Within r²SCAN, La₃IrPt₂Zn₃ (P-62m) is found to have a lanthanum 5d density of states at the Fermi energy per eV per lanthanum atom of 0.89, a lanthanum 4f density of states at the Fermi energy per eV per lanthanum atom of 0.12, an iridium 5d density of states at the Fermi energy per eV per iridium atom of 0.42, a platinum 5d density of states at the Fermi energy per eV per platinum atom of 0.13 and a zinc 3d density of states at the Fermi energy per eV per zinc atom of 0.008.
Within r²SCAN, La₂RuInC (P4/mmm) is found to have a lanthanum 5d density of states at the Fermi energy per eV per lanthanum atom of 0.39, a lanthanum 4f density of states at the Fermi energy per eV per lanthanum atom of 0.087, a ruthenium 4d density of states at the Fermi energy per eV per ruthenium atom of 0.63, an indium 5s density of states at the Fermi energy per eV per indium atom of 0.054, an indium 5p density of states at the Fermi energy per eV per indium atom of 0.49 and a carbon 2p density of states at the Fermi energy per eV per carbon atom of 0.17.
Within r²SCAN, SrCu2Zn2 (C2/c) is found to have a strontium 4d density of states at the Fermi energy per eV per strontium atom of 0.63, a copper 3d density of states at the Fermi energy per eV per copper atom of 0.077 and a zinc 3d density of states at the Fermi energy per eV per zinc atom of 0.007.
Within r²SCAN, Pd4AlGe (Pmc21) is found to have a palladium 4d density of states at the Fermi energy per eV per palladium atom of 0.15, an aluminum 3p density of states at the Fermi energy per eV per aluminum atom of 0.22, a germanium 4s density of states at the Fermi energy per eV per germanium atom of 0.036 and a germanium 4p density of states at the Fermi energy per eV per germanium atom of 0.28.
LiZr₃Se₆ (P-3m1) was studied in r2SCAN+rVV10, where its zirconium 4d density of states at the Fermi energy per eV per zirconium atom equals 0.72 and its selenium 4p density of states at the Fermi energy per eV per selenium atom equals 0.091.
Within r²SCAN, Hf₁₁Ga₁₀ (I4/mmm) is found to have a hafnium 5d density of states at the Fermi energy per eV per hafnium atom of 0.72, a gallium 4s density of states at the Fermi energy per eV per gallium atom of 0.011 and a gallium 4p density of states at the Fermi energy per eV per gallium atom of 0.13.
Sc₃CrFe₈ (R3m) was studied in r²SCAN, where its scandium 3d density of states at the Fermi energy per eV per scandium atom equals 0.50, its chromium 3d density of states at the Fermi energy per eV per chromium atom equals 0.75 and its iron 3d density of states at the Fermi energy per eV per iron atom equals 0.70.
Ca₂Rh₄GeSb₃ (P-4m2) was studied in r²SCAN, where its calcium 3d density of states at the Fermi energy per eV per calcium atom equals 0.35, its rhodium 4d density of states at the Fermi energy per eV per rhodium atom equals 0.51, its germanium 4s density of states at the Fermi energy per eV per germanium atom equals 0.035, its germanium 4p density of states at the Fermi energy per eV per germanium atom equals 0.37, its antimony 5s density of states at the Fermi energy per eV per antimony atom equals 0.023 and its antimony 5p density of states at the Fermi energy per eV per antimony atom equals 0.37.
Zr₂Co₃Si₅ (Ibam) was studied in r²SCAN, where its zirconium 4d density of states at the Fermi energy per eV per zirconium atom equals 0.49, its cobalt 3d density of states at the Fermi energy per eV per cobalt atom equals 0.36 and its silicon 3p density of states at the Fermi energy per eV per silicon atom equals 0.086.
Hf₃Co₂IrGa₃ (P-62m) was studied in r²SCAN, where its hafnium 5d density of states at the Fermi energy per eV per hafnium atom equals 0.67, its cobalt 3d density of states at the Fermi energy per eV per cobalt atom equals 0.73, its iridium 5d density of states at the Fermi energy per eV per iridium atom equals 0.51, its gallium 4s density of states at the Fermi energy per eV per gallium atom equals 0.019 and its gallium 4p density of states at the Fermi energy per eV per gallium atom equals 0.52.
Within r²SCAN, Ti4C2BiSb (P-6m2) is found to have a titanium 3d density of states at the Fermi energy per eV per titanium atom of 1.08, a carbon 2p density of states at the Fermi energy per eV per carbon atom of 0.061, a bismuth 6s density of states at the Fermi energy per eV per bismuth atom of 0.027, a bismuth 6p density of states at the Fermi energy per eV per bismuth atom of 0.37, an antimony 5s density of states at the Fermi energy per eV per antimony atom of 0.015 and an antimony 5p density of states at the Fermi energy per eV per antimony atom of 0.56.
HfCo3Si2 (P6/mmm) was studied in r²SCAN, where its hafnium 5d density of states at the Fermi energy per eV per hafnium atom equals 0.29, its cobalt 3d density of states at the Fermi energy per eV per cobalt atom equals 0.52 and its silicon 3p density of states at the Fermi energy per eV per silicon atom equals 0.19.